Computed values

Task: estimate the DFT-r2SCAN result for tetragonal Cu₅HfSc₄ [P4/mmm, No. 123].
Answer: computed band gap with spin-orbit coupling 0.00 eV

Q: What does DFT-r2SCAN give for hexagonal C₂CuSZr₄ [P6̄m2, No. 187]?
A: The volume is 15.8 Å³/atom.

Q: What does DFT-r2SCAN give for PdP3O9 [P-1]?
A: The elastic constant (C24) is -4.9 GPa, the elastic constant (C25) is -8.9 GPa, the elastic constant (C26) is 2.2 GPa, the elastic constant (C34) is 7.1 GPa, the elastic constant (C35) is -10.5 GPa and the elastic constant (C36) is -3.4 GPa.

Q: What does DFT-HSE06 give for monoclinic FeGe₂MgO₆ [C2/c, No. 15]?
A: The computed band gap is 1.79 eV.

Q: What does r2SCAN+rVV10 give for monoclinic CaKPS₄ [P2₁/m, No. 11]?
A: The mean Bader basin volume (K) is 21.2 Å³, the mean Bader basin volume (Ca) is 13.6 Å³, the mean Bader basin volume (P) is 9.7 Å³ and the mean Bader basin volume (S) is 31.4 Å³.

Task: estimate the DFT-r2SCAN result for hexagonal Al₃IrSi₂Zr₃ [P6̄2m, No. 189].
Answer: interband ε2 (3 eV) 17 and interband ε2 (5 eV) 9.8

Task: estimate the DFT-r2SCAN result for rhombohedral CoHf₃Se₆ [R3̄, No. 148] (remark: metallic, and in good metals electrons carry most of the heat).
Answer: bulk over shear modulus 1.45, longitudinal sound speed 3.77 km/s, transverse sound speed 2.26 km/s, mean sound speed 2.50 km/s, Debye temperature 265 K and minimum lattice thermal conductivity 0.59 W/(m K)

Task: estimate the DFT-r2SCAN result for tetragonal ordered Hf₀.₅Ti₀.₅N [I4₁/amd, No. 141].
Answer: mean Bader charge (Hf) 2.15 e, mean Bader charge (Ti) 1.74 e and mean Bader charge (N) -1.94 e